Calculated properties

According to rev-vdW-DF2, the band of the antisymmetric C-H stretch of CH3 bonded to C (12 modes per cell) at the reacting site after the step O-H* + Hf(OiPr)4 → O-Hf(OiPr)3* + iPrOH on α-cristobalite SiO2(101) surface with 4.9 single silanol groups per nm² (1.6 nm² per periodic cell) (remark: not checked against measurements; the product may have lower forms) has an infrared band strength per cell for out-of-plane polarisation of 65 km/mol.
At the rev-vdW-DF2 level, the band of the bend of SiH bonded to three Si (2 modes per cell) at the reacting site after the step GeH4(g) → GeH3* + H* (at neighbouring atoms of two dimers in one row (bare Si and bare Ge)) on bare Si(001) slab with the (2×1) reconstruction (2.4 nm² per periodic cell) (remark: not checked against measurements; the product may have lower forms) shows an infrared band strength per cell for out-of-plane polarisation of 0.1 km/mol.
According to PBEsol, the band of the C-C stretch of CH3 bonded to C (the 3rd highest in wavenumber of 3 such; 2 modes per cell) at the reacting site after the step N-H* + Mo(NtBu)2(NMe2)2 → N-Mo(NtBu)2(NMe2)* + HNMe2 on (0001) face of beta-Si3N4 carrying 6.0 NH2 sites and 6.0 NH sites per nm² (1.5 nm² per periodic cell) (remark: not checked against measurements; the product may have lower forms; rough, from few k-points) has an absolute IR intensity A per cell (E ∥ surface, both directions summed) of 32 km/mol.